Computed values

In12AuPtSr2 (I4/mmm) / r2SCAN+SOC / density of states within about 0.4 eV of the Fermi level: 0.300 states/eV per atom
NiAl (Pmmn) / optB88-vdW / density of states within about 0.4 eV of the Fermi level: 0.446 states/eV per atom
In7Pd2Y3 (R-3m) / DFT-PBEsol / density of states within about 0.4 eV of the Fermi level: 0.505 states/eV per atom
Zr3O (R32) / DFT-PBEsol / density of states within about 0.4 eV of the Fermi level: 0.635 states/eV per atom
WNb11 (Immm), at 20 GPa / r2SCAN+SOC / density of states within about 0.4 eV of the Fermi level: 1.169 states/eV per atom
Cd7Ir3 (Im-3m) / optB88-vdW / density of states within about 0.4 eV of the Fermi level: 0.486 states/eV per atom
CuLa4O7 (C2/m), +1.6% axial strain along [100] at fixed cross-section / WC / density of states within about 0.4 eV of the Fermi level: 0.065 states/eV per atom
HfTa3O8 (Pmmm) / DFT-HSE06 (remark: doubtful: the cells may differ in a second way, such as a distortion that only some of them made, so their differences needn't come from the stated change) / density of states within about 0.4 eV of the Fermi level: 0.623 states/eV per atom
SiSb4Se7 (P-3m1), on the lattice of SiSb4Te7 / vdW-DF3-opt2 / density of states within about 0.4 eV of the Fermi level: 0.332 states/eV per atom
LaCuTa2O7Cl (P4/mmm) / DFT-PBEsol / density of states within about 0.4 eV of the Fermi level: 0.167 states/eV per atom / spin polarisation near the Fermi level: 3.39 % / largest spin moment on one atom: 0.324 μB [observed: LaCuTa2O7Cl (phase not stated): ordered moment = 0.69 μB (for Cu, neutron diffraction)]
ordered IrRhZnAl0.75Ga0.25 (P-42m) / DFT-HSE06 (remark: doubtful) / density of states within about 0.4 eV of the Fermi level: 0.220 states/eV per atom
In4Al2N3Sb3 (P3m1) / DFT-PBEsol / density of states within about 0.4 eV of the Fermi level: 0.327 states/eV per atom
Mg8Pt4Pd2ZnCu (P2/m) / HSE12s / density of states within about 0.4 eV of the Fermi level: 0.297 states/eV per atom
CdHf3C2 (P6_3/mmc) / BEEF-vdW / density of states within about 0.4 eV of the Fermi level: 0.399 states/eV per atom
Fe13Ge3 (Pm-3m), under uniaxial strain of +0.75% in the [110] direction / HSEsol / density of states within about 0.4 eV of the Fermi level: 0.334 states/eV per atom / spin polarisation near the Fermi level: -30.12 % / largest spin moment on one atom: 3.066 μB
Ru3Ir3Co (Cm), spins parallel / DFT-PBEsol / density of states within about 0.4 eV of the Fermi level: 1.051 states/eV per atom / spin polarisation near the Fermi level: -7.28 % / largest spin moment on one atom: 1.538 μB
Ruddlesden–Popper V2Sr3O7, under uniaxial strain of +1.2% in the [100] direction / DFT-PBEsol / density of states within about 0.4 eV of the Fermi level: 0.307 states/eV per atom / spin polarisation near the Fermi level: 2.35 % / largest spin moment on one atom: 0.052 μB
Ti5Co6Ni (Immm), at 3 GPa / DFT-PBEsol / density of states within about 0.4 eV of the Fermi level: 0.795 states/eV per atom
MnCo2Fe9 (P4/mmm) / DFT-HSE06 / density of states within about 0.4 eV of the Fermi level: 0.379 states/eV per atom / spin polarisation near the Fermi level: -35.65 % / elastic constant C11: 279.8 GPa / elastic constant C12: 56.95 GPa / elastic constant C13: 109.5 GPa / elastic constant C33: 204.6 GPa
NbV2TiO8 (C222) / AM05 / density of states within about 0.4 eV of the Fermi level: 0.511 states/eV per atom / spin polarisation near the Fermi level: 90.82 % / largest spin moment on one atom: 1.364 μB
Pb2SnHg3As3Sb3 (Cm) / optB88-vdW / density of states within about 0.4 eV of the Fermi level: 0.177 states/eV per atom
Sn2AuPt9 (P4/mmm), +3% biaxial strain parallel to (001) / r2SCAN+rVV10+SOC / density of states within about 0.4 eV of the Fermi level: 0.748 states/eV per atom
Al6CuRu2 (C2/c), under uniaxial strain of -0.5% in the [010] direction / OFR2 / density of states within about 0.4 eV of the Fermi level: 0.474 states/eV per atom
Al23Cr4 (P6_3/mmc) / DFT-HSE06 / density of states within about 0.4 eV of the Fermi level: 0.334 states/eV per atom